At the rev-vdW-DF2 level, SiH3SiH2 adsorbed on Ir(111) precovered with 7.8 Si per nm² (1.03 nm² cell) shows a shortest silicon-silicon bond from adsorbate to surface of 2.34 Å, a longest Si-H bond length in the adsorbate of 1.50 Å and a Si–Si bond distance in the adsorbate of 2.36 Å. According to transition-state theory on rev-vdW-DF2//r²SCAN+rVV10, the reaction MoCp2H2 → C10H11Mo* + H* (by C-H scission; MoCp2H2 = bis(cyclopentadienyl)dihydridomolybdenum) at a full inhibitor layer of butanethiol (bound by BuSH → C4H9* + S* + ½ H2; 2.7 per nm²) on bare (110) face of tungsten (cell footprint 1.48 nm², gas pressure set to 10 Pa) (remark: not checked against measurements; from a constrained structure, not a true saddle; the inhibitors move aside, over an unknown barrier; the top may be a constrained point on the way into the layer; with estimated vibrations) has a log10 of the net rate per site in s⁻¹ at 150 °C, for this reaction in the absence of competing ones of -7.5, a log10 of the net rate per site in s⁻¹ at 250 °C, for this reaction in the absence of competing ones of -6.3 and a log10 of the net rate per site in s⁻¹ at 350 °C, for this reaction in the absence of competing ones of -5.4.